tetragonal Cu$_{4}$AuSc$_{5}$ [P4/mmm, No. 123] by SCAN+rVV10 (remark: doubtful: it includes the strain energy of another functional's geometry) => enthalpy of formation -0.50 eV atom⁻¹
AgCuSnTe3 [P21/m], (010) surface, 4.3 Å film by HISS => calculated direct gap E$_{g}$,dir 0.720 eV
(100)-oriented orthorhombic AgPd$_{2}$Ca$_{2}$ surface [Immm, No. 71], 8.9 Å slab by OFR2 => near-Fermi-level density of states (DOS, window half-width ≈ 0.2 eV) 0.314 states/eV per atom
trigonal RuLaSbO$_{6}$ [P312, No. 149] by GGA-PBEsol => average volume per atom 13.7 A^3/atom
monoclinic Zr$_{5}$P$_{2}$Se$_{4}$ [C2/m, No. 12], neutral zirconium vacancy defect (site 2 of 3), supercell size: 33 atoms by r2SCAN meta-GGA => near-Fermi-level density of states (DOS, window half-width ≈ 0.4 eV) 0.372 states/eV per atom
orthorhombic Ti$_{2}$C (dititanium carbide) [Pnma, No. 62], (100) surface, 19.8 Å slab by HSE06 hybrid DFT => near-Fermi-level density of states (DOS, window half-width ≈ 0.2 eV) 0.520 states/eV per atom
MgAl2B6, (10-10) film, about 14 Å thick ({11-20} on the underlying hexagonal axes), with Ga for the outermost Al by DFT-LDA => E$_{vac}$ − E$_{F}$ 5.04 eV
triclinic Ni$_{5}$Pt$_{4}$Fe$_{4}$ [P-1, No. 2] by r2SCAN meta-GGA => near-Fermi-level density of states (DOS, window half-width ≈ 0.4 eV) 0.622 states/eV per atom, spin polarization ratio near the Fermi energy -57.52 %, highest spin magnetic moment among all atomic sites 3.219 μB
trigonal Al$_{4}$InTi$_{3}$N$_{8}$ [P3m1, No. 156] by GGA-PBEsol => ρ$_{calc}$ 4.244 g/cm³, mean nearest-neighbour distance 1.931 Å, unit-cell edge length a 6.374 Å, lattice parameter c 5.320 Å, mean nearest-neighbour (NN) distance of titanium for a coordination number of 4 1.981 Å, mean nearest-neighbour (NN) distance of indium for a coordination number of 4 2.153 Å
tetragonal YTe$_{2}$ [P4/nmm, No. 129] by optPBE-vdW (remark: doubtful: it includes the strain energy of another functional's geometry) => enthalpy of formation -1.20 eV atom⁻¹
(001)-oriented cubic InPtSr surface [P2$_{1}$3, No. 198], 7.0 Å slab by r2SCAN meta-GGA => mean nearest-neighbour distance 2.728 Å, film thickness measured between the outermost atomic centers 5.761 Å, minimum interatomic distance 2.601 Å
rhombohedral Sc$_{8}$SiAs$_{3}$Te$_{4}$ [R-3m, No. 166] by r2SCAN meta-GGA => near-Fermi-level density of states (DOS, window half-width ≈ 0.4 eV) 0.401 states/eV per atom